First-principles data

Calculations on Al3LaSrO7 [#35] with DFT-r2SCAN yield a m*_h,∥c of 3.1 m0, a m_h* along a of 10 m0 and a hole effective mass along b of 15 m0.
With DFT-r2SCAN, we obtain for GaRh6V [#123] a 3d orbital population per V atom (occupied states) of 3.7, a DOS-weighted average of E − E_F over occupied V 3d states of -2.33 eV, a 4d orbital population per Rh atom (occupied states) of 8.2, a DOS-weighted average of E − E_F over occupied Rh 4d states of -2.86 eV, a 4s orbital population per Ga atom (occupied states) of 1.2 and a DOS-weighted average of E − E_F over occupied Ga 4s states of -6.87 eV.
Calculations on Tl3Tb5 [#140] with DFT-r2SCAN yield an elastic tensor component C11 of 123 GPa, an elastic tensor component C12 of 35.8 GPa, an elastic tensor component C13 of 36.6 GPa, an elastic tensor component C33 of 62.1 GPa, an elastic tensor component C44 of 0.4 GPa and an elastic tensor component C66 of 43.2 GPa.
Calculations on SrMnP2O8 [#147] with r2SCAN+U yield a net magnetization of 0.25 T.
With DFT-r2SCAN, we obtain for RhNi2Ge [#69] a 4p orbital population per Ge atom (occupied states) of 2.9 and a DOS-weighted average of E − E_F over occupied Ge 4p states of -4.81 eV.
Calculations on Cr2ScYB8 [#10] with DFT-r2SCAN yield a largest spin magnetic moment in an atom-centered sphere of 1.56 μ_B.
With DFT-r2SCAN, we obtain for RhY4S3 [#65] an electric field gradient (EFG) V_zz at rhodium nuclei of -3.79 ×10²¹ V/m² and an asymmetry parameter η of the Rh EFG tensor of 0.15.
With DFT-r2SCAN, we obtain for Zr3Pd4Ge4 [Immm] an interband part of Im ε(ω) at a photon energy of 0.5 eV of 61, an interband part of Im ε(ω) at a photon energy of 0.75 eV of 35, an interband part of Im ε(ω) at a photon energy of 1 eV of 29, an interband part of Im ε(ω) at a photon energy of 1.25 eV of 29, an interband part of Im ε(ω) at a photon energy of 1.5 eV of 24 and an interband part of Im ε(ω) at a photon energy of 2 eV of 19.